aqueous oxidation of the Si(OH)2-Si back bond at an edge site of an H-capped Si10 cluster modelling silicon (100), by H2O2 with NH3, microsolvated by 3 additional waters, 1 M etchant with its components preassociated, oxidation via a stepwise route
functional: PBE0-D3(BJ)/SMD//B3LYP-D4
remark: this method missed its lab check; the change with temperature is unreliable
log10 of the Eyring rate per bond in s⁻¹ (80 °C, 1 mol/L of preassociated etchant): 4.3

Ge-O bond rupture in the SiGe-oxide model cluster Ge(OH)3-OSiH3 by the F⁻ anion in aqueous media, no additional explicit H2O molecules, 1 mol/L etchant, associative route
functional: r²SCAN-D4/SMD//B3LYP-D4
remark: this method missed its lab check; the change with temperature is unreliable; with so few waters the barrier may be far off
log10 of the Eyring rate per bond in s⁻¹ (80 °C, 1 mol/L of etchant): 2.8

H3O⁺-promoted acid hydrolysis of the Si-Br bond of the halogen-etched Si model cluster Si(SiH3)3-Br in water, 2 added explicit waters, c(etchant) = 1 mol/L, along the associative path
functional: PBE0-D3(BJ)/SMD//B3LYP-D4
remark: this method missed its lab check; the change with temperature is unreliable; rough, as its top isn't a saddle; probably too high, as the hydronium must stay beside the bond
log10 of the Eyring rate per bond in s⁻¹ (80 °C, 1 mol/L of etchant): -0.6
log10 of the Eyring rate per bond in s⁻¹ (160 °C, 1 mol/L of etchant): 0.3

cleavage of the Si–O bond by aqueous HF2⁻ in the SiF3-OSiH3 cluster model of SiO2, 3 added explicit waters, c(etchant) = 1 mol/L, along the associative path
functional: PBE0-D3(BJ)/SMD//B3LYP-D4
remark: this method missed its lab check; the change with temperature is unreliable
log10 of the Eyring rate per bond in s⁻¹ (80 °C, 1 mol/L of etchant): 7.7

the aqueous cleavage of the Ga-As bond of GaCl2(H2O)-AsH2 (a cluster model of GaAs) by HBr, 3 further explicit waters, etchant at 1 mol/L, its parts already together, a path on which the metal first binds the new group
functional: LC-ωPBE-D3(BJ)/SMD//B3LYP-D4
remark: this method missed its lab check; the change with temperature is unreliable; the metal has fewer neighbors than in many solids, so may react far more easily than its film; the metal may hold too few waters; ωB97M-V's barriers on metals are below measured ones
log10 of the Eyring rate per bond in s⁻¹ (80 °C, 1 mol/L of preassociated etchant): 5.9

the aqueous cleavage of the In-P bond of In(OH)2(H2O)-PH2 (a cluster model of InP) by acid hydrolysis with H3O⁺, 6 further explicit waters, etchant at 1 mol/L, hydrolysis
functional: PBE0-D3(BJ)/SMD//B3LYP-D4
remark: this method missed its lab check; the change with temperature is unreliable; the metal has fewer neighbors than in many solids, so may react far more easily than its film; the metal may hold too few waters; ωB97M-V's barriers on metals are below measured ones
log10 of the Eyring rate per bond in s⁻¹ (80 °C, 1 mol/L of etchant): 2.8
log10 of the Eyring rate per bond in s⁻¹ (160 °C, 1 mol/L of etchant): 4.5

the aqueous cleavage of the Al-N bond of Al(OH)2(H2O)-NH2 (a cluster model of AlN) by OH⁻, 3 further explicit waters, etchant at 1 mol/L, hydrolysis
functional: r²SCAN-D4/SMD//B3LYP-D4
remark: this method missed its lab check; the change with temperature is unreliable; the metal has fewer neighbors than in many solids, so may react far more easily than its film; the metal may hold too few waters; ωB97M-V's barriers on metals are below measured ones
log10 of the Eyring rate per bond in s⁻¹ (80 °C, 1 mol/L of etchant): 11.9

aqueous oxidation of the Si-H bond of Si-H on the dimer of a nine-atom cage cut from Si(100) and capped with H (a cluster model of silicon) by H2O2 with F⁻, microsolvated by 3 additional waters, 1 M etchant with its components preassociated, oxidation via a stepwise route
functional: r²SCAN-D4/SMD//B3LYP-D4
remark: this method missed its lab check; the change with temperature is unreliable
log10 of the Eyring rate per bond in s⁻¹ (80 °C, 1 mol/L of preassociated etchant): -0.4

NH4⁺-assisted cleavage by F⁻ of the Ge–Si bond in a GeH(SiH3)2-SiH3 cluster representing SiGe in water, microsolvated by 3 additional H2O, c(preassociated etchant) = 1 mol/L, direct path without an adduct
functional: PBE0-D3(BJ)/SMD//B3LYP-D4
remark: this method missed its lab check; the change with temperature is unreliable; ωB97M-V's barriers for Ge and SiGe are far above those from measured etch rates
log10 of the Eyring rate per bond in s⁻¹ (80 °C, 1 mol/L of preassociated etchant): -15.5

Si-N cleavage reaction in the SiN_x wet etch by aqueous HF (model cluster Si(NH2)2(OH)-NHSiH3), 4 added explicit waters, c(etchant) = 1 mol/L, along the associative path
functional: ωB97M-V/C-PCM//B3LYP-D4
remark: this method missed its lab check; the change with temperature is unreliable; probably overstates the barrier, as another protonated group would leave first; ωB97M-V's Si-N barriers are far below those from measured etch rates
log10 of the Eyring rate per bond in s⁻¹ (80 °C, 1 mol/L of etchant): 4.2

Si-H scission by F⁻ (aq., Si(SiH3)3-H cluster for Si), 2 added explicit waters, c(etchant) = 1 mol/L, along the associative path
functional: ωB97M-V/C-PCM//B3LYP-D4
remark: this method missed its lab check; the change with temperature is unreliable
log10 of the Eyring rate per bond in s⁻¹ (80 °C, 1 mol/L of etchant): -4.6

aqueous Si-O bond cleavage of Si(OH)F2-OH by HF plus HCl, extra explicit H2O: 3, etchant: 1 mol/L, preassociated, mechanism: associative
functional: r²SCAN-D4/SMD//B3LYP-D4
remark: this method missed its lab check; the change with temperature is unreliable
log10 of the Eyring rate per bond in s⁻¹ (80 °C, 1 mol/L of preassociated etchant): 5.9

the aqueous cleavage of the Si-N bond of Si(OH)3-NHSi(OH)3 (a cluster model of silicon nitride) by H2PO4⁻, 3 further explicit waters, etchant at 1 mol/L, associative path
functional: r²SCAN-D4/SMD//B3LYP-D4
remark: this method missed its lab check; the change with temperature is unreliable; ωB97M-V's Si-N barriers are far below those from measured etch rates
log10 of the Eyring rate per bond in s⁻¹ (80 °C, 1 mol/L of etchant): 4.2
log10 of the Eyring rate per bond in s⁻¹ (160 °C, 1 mol/L of etchant): 4.8

two-HF pathway for Si–N cleavage of the silicon nitride model cluster Si(NHSiH3)(NH2)2-NH2 in water, extra explicit H2O: 3, etchant: 1 mol/L, preassociated, mechanism: associative
functional: ωB97M-V/C-PCM//B3LYP-D4
remark: this method missed its lab check; the change with temperature is unreliable; ωB97M-V's Si-N barriers are far below those from measured etch rates
log10 of the Eyring rate per bond in s⁻¹ (80 °C, 1 mol/L of preassociated etchant): 5.6

aqueous reaction between the HF2⁻ anion and SiF3-CH2Si(OH)3 (a cluster analogue of SiC or SiCO) that breaks the Si–C linkage, 3 added explicit waters, c(etchant) = 1 mol/L, along the associative path
functional: LC-ωPBE-D3(BJ)/SMD//B3LYP-D4
remark: this method missed its lab check; the change with temperature is unreliable
log10 of the Eyring rate per bond in s⁻¹ (80 °C, 1 mol/L of etchant): -4.6

reaction SiH2(NH2)-SiH3 + HF in water that cleaves the Si-Si bond (cluster model of Si-rich nitride), 3 added explicit waters, c(etchant) = 1 mol/L, along the associative path
functional: LC-ωPBE-D3(BJ)/SMD//B3LYP-D4
remark: this method missed its lab check; the change with temperature is unreliable; probably overstates the barrier, as another protonated group would leave first
log10 of the Eyring rate per bond in s⁻¹ (80 °C, 1 mol/L of etchant): -2.1